Calculated properties

Formula & Symmetry & System & Functional & Remark & Result \\
\hline
initially adsorbate-free 4H-SiC(11-20) bearing 3.7 adsorbed HBr per nm² & - & lateral cell area of 1.07 nm² & r2SCAN+rVV10 & - & q_Si from Bader analysis before modification, averaged over surface Si that will bond to 1 added Br 2.76 e; ⟨q_Bader⟩ after modification, surface Si coordinated by 1 added Br 2.88 e; mean d(Si–C) of intact back bonds, pre-modification, surface Si receiving 1 added Br 1.796 Å; mean d(Si–C) of intact back bonds, post-modification, surface Si with 1 added Br 1.850 Å \\
a-HfSiO4 & - & reaction Si-O + HBr → Si-Br + H-O of one molecule with one Si-O bond, Si–O scission at a site chosen as representative, 1.63 Å bond, target Si bound to 4 O, leaving-group O shared by 1 Si and 1 Hf with a bridging angle of 137° & r2SCAN on r2SCAN+rVV10 geometries & the same calculation in r2SCAN+rVV10 missed its lab check on reaction energies; a learned potential made the glass; other bonds change too; the search is unsure in glasses with a metal; the molecule splits at another bond first & ΔE_rxn (vs. free molecule + empty glass, negative = favourable) 1.24 eV \\
SiHCl3* → SiCl3* + H* on Cl-precovered, Si-terminated tetragonal WSi2(112) (8.0 Cl/nm²) & - & simulation cell of 1.24 nm² in the surface plane & harmonic transition-state theory on rev-vdW-DF2 & this method missed its lab check on clean surfaces' barriers; the surface itself rearranges; counts from the reactant's rearranged layer; the top may be too high, as its layer is in a higher form than the reactant's; may include a further rebuilding of the surface; may be too fast, as any rise to the separated fragments isn't counted & log10 of the reactive uptake coefficient at 300 °C, excluding site blocking by the layer -26.1 \\
wurtzite gallium(III) nitride & P63mc, No. 186 & (S_N + H_i) complex, net magnetization 0 μB (q = +2), 1 μB (q = +1) & HISS & one charge is never the lowest (negative U); the pair isn't bound at some charges & ΔQ (+2/+1) 2.55 amu^½ Å; largest atomic displacement between the +2 and +1 charge states 0.28 Å \\